## RhGe$_{4}$ [P3$_{1}$21], at the r2SCAN equilibrium geometry
r2SCAN+SOC + Boltzmann transport with a constant relaxation time results
remark: the same calculation in r2SCAN missed its lab check on Hall coefficients for a constant mean free path; so anisotropic that a polycrystal's value can lie far from the mean
ordinary R$_{H}$ (B ∥ a, B → 0, 295 K): 11.2 ×10⁻¹⁰ m³/C
295 K low-field ordinary Hall coefficient (B along c, electrons negative, holes positive): 24.2 ×10⁻¹⁰ m³/C
ordinary ⟨R$_{H}$⟩ (295 K, B → 0, orientation average): 15.5 ×10⁻¹⁰ m³/C

## diamond (carbon), v$_{C}$–B$_{C}$ complex, charge -1, spin 1, about C3v symmetry, nucleus: B with 3 C at 1.57 Å, part of the defect, 2.58 Å from the atom with the most spin
HSE06 results
remark: in a test radical the isotropic part was over 25% off the all-electron value
A(¹¹B) principal value (smallest in magnitude): -9.92 MHz
¹¹B principal hyperfine component A$_{2}$ (intermediate in magnitude): -9.92 MHz
¹¹B principal hyperfine component A$_{zz}$ (largest in magnitude): -15.9 MHz
core-polarization correction to the ¹¹B Fermi-contact hyperfine coupling: 3.75 MHz

## aqueous cleavage of the Si-O bond of SiF3-OAs(OH)2 (a cluster model of arsenic-doped oxide) by HF with H3O⁺, 3 additional explicit water molecules, 1 M preassociated etchant, associative pathway
ωB97M-V/SMD//B3LYP-D4 results
remark: this method missed its lab check
relative electronic energy of the pre-reactive complex (separated reactants set to zero): -43.9 kJ/mol
ΔE$_{el}$(separated reactants → TS1, Si–F formation + H transfer): -38.6 kJ/mol
electronic energy of INT1 (adduct) relative to the isolated reactants: -77.3 kJ/mol
electronic energy of the transition state involving 2 hydrogen transfers (TS2) referenced to the infinitely separated reactants: -46.9 kJ/mol
INT2 (adduct) electronic energy relative to infinitely separated reactants: -62.8 kJ/mol
ΔE$_{el}$(TS3, Si–O formation) vs. separated reactants: -56.0 kJ/mol

## antipolar orthorhombic (Pbca) HfO2 with Ce on 12.5% of the cation sites, with the dopants filling adjacent cation planes in turn, normal to the polar phase's a axis, unstrained Hf$_{28}$Ce$_{4}$O$_{64}$ supercell
r2SCAN+rVV10 results
remark: not checked against measurements
energy difference from the polar Pca2_1 phase, E − E(Pca2_1): -14.3 meV per formula unit

## Mo(110) slab with a p(2×1) array of O adatoms in threefold-coordinated hollows (½ monolayer), C atom (in C2H5O; bonded to 2 H, O and C) of reacted SiMe3(OEt) (split into C3H9Si (on O) and C2H5O (on Mo)), coverage 0.89 × 10¹⁴ cm⁻²
r2SCAN ΔSCF on r2SCAN+rVV10 geometries results
remark: its lab check passed, but had no case like this; other products may be lower
C 1s core-level binding energy relative to E$_{F}$ (calibrated against one experimental peak): 286.22 eV

## 2D heterojunction of monolayer SnSe$_{2}$ and polar α-In$_{2}$Se$_{3}$-structured monolayer Ga$_{2}$Se$_{3}$, cells: 1×1 on 1×1, strained to fit: polar layer, polar-layer dipole: away from SnSe$_{2}$, contact side: sixfold (CN = 6)
HSE06 on r2SCAN+rVV10 geometries results
remark: not checked against measurements
valence band edge relative to the vacuum level above the top surface (at 0.29 of the distance from Γ to M): -6.539 eV
layer-resolved VBM weight (layer 1, numbered bottom to top): 7 %
layer-resolved VBM weight (layer 2, numbered bottom to top): 93 %
M-point conduction-band minimum (CBM) measured from the upper-surface vacuum level: -5.055 eV
projected weight of the lowest-energy conduction band state on layer 1 from the bottom: 8 %
projected weight of the lowest-energy conduction band state on layer 2 from the bottom: 92 %

## the reaction Ti(N(CH3)2)2(NH2)* + H* → Ti(N(CH3)2)(NH2)* + HN(CH3)2* on N/Ti-terminated TiN(100)
r2SCAN+rVV10//rev-vdW-DF2 results
remark: this method puts whole depositions too far uphill
reaction energy with each species adsorbed separately: 0.28 eV

## ($\bar{1}$11) face of β-ZrF$_{4}$, reaction Zr(C2H5)* + F* + C2H6(g) → Zr(C2H5)2* + HF(g) at a top Zr atom (originally bonded to 6 F), cell area 1.80 nm²
r2SCAN+rVV10 results
remark: not checked against measurements
energy of reaction for ligand uptake: 3.00 eV